Compound, Space group, Method, Result
TiCu4In, #216, r2SCAN meta-GGA, avg. Bader charge (Ti) 1.32 e; avg. Bader charge (Cu) -0.36 e; avg. Bader charge (In) 0.10 e
ZrCu3, #59, r2SCAN meta-GGA, avg. Bader charge (Zr) 1.58 e; avg. Bader charge (Cu) -0.53 e
La4Mg3, #139, r2SCAN meta-GGA, avg. Bader charge (La) 0.22 e; avg. Bader charge (Mg) -0.29 e
KTa2Cl11, #2, r²SCAN+rVV10, avg. Bader charge (K) 0.88 e; avg. Bader charge (Ta) 2.59 e; avg. Bader charge (Cl) -0.55 e
Fr2KScI6, Fm-3m, r²SCAN+rVV10, avg. Bader charge (Fr) 0.87 e; avg. Bader charge (K) 0.80 e; avg. Bader charge (Sc) 1.82 e; avg. Bader charge (I) -0.73 e
Y6CrBi2, #189, r²SCAN+rVV10, avg. Bader charge (Y) 1.18 e; avg. Bader charge (Cr) -2.85 e; avg. Bader charge (Bi) -2.11 e
C20H16Br2CuN8O8, #2, r²SCAN+rVV10, avg. Bader charge (Cu) 1.19 e; avg. Bader charge (C) 0.73 e; avg. Bader charge (O) -1.25 e; avg. Bader charge (N) -1.32 e; avg. Bader charge (H) 0.30 e; avg. Bader charge (Br) 0.01 e
Ba2CeHgSe5, Cmc21, r²SCAN+rVV10, avg. Bader charge (Ba) 1.46 e; avg. Bader charge (Ce) 1.84 e; avg. Bader charge (Hg) 0.32 e; avg. Bader charge (Se) -1.01 e
ScZn2Al2, #139, r2SCAN meta-GGA, avg. Bader charge (Sc) 1.56 e; avg. Bader charge (Zn) -1.77 e; avg. Bader charge (Al) 0.99 e
CsK2(CO3)2, #12, r2SCAN meta-GGA, avg. Bader charge (Cs) 0.91 e; avg. Bader charge (K) 0.88 e; avg. Bader charge (C) 2.37 e; avg. Bader charge (O) -1.24 e
NaCN2H, #57, r2SCAN meta-GGA, avg. Bader charge (Na) 0.88 e; avg. Bader charge (C) 1.73 e; avg. Bader charge (N) -1.52 e; avg. Bader charge (H) 0.43 e
Mg2Pd2Al, C2/c, r2SCAN meta-GGA, avg. Bader charge (Mg) 1.56 e; avg. Bader charge (Pd) -2.20 e; avg. Bader charge (Al) 1.28 e
HfZrFeRu, #216, r2SCAN meta-GGA, avg. Bader charge (Hf) 1.39 e; avg. Bader charge (Zr) 1.44 e; avg. Bader charge (Fe) -0.95 e; avg. Bader charge (Ru) -1.89 e
Ti3Zn2In2, #65, r2SCAN meta-GGA, avg. Bader charge (Ti) 1.00 e; avg. Bader charge (Zn) -0.65 e; avg. Bader charge (In) -0.86 e
La4PdAg, #124, r2SCAN meta-GGA, avg. Bader charge (La) 0.70 e; avg. Bader charge (Pd) -1.54 e; avg. Bader charge (Ag) -1.27 e
Sr2Ag6GaAl, #12, r2SCAN meta-GGA, avg. Bader charge (Sr) 1.44 e; avg. Bader charge (Ag) -0.66 e; avg. Bader charge (Ga) -0.05 e; avg. Bader charge (Al) 1.12 e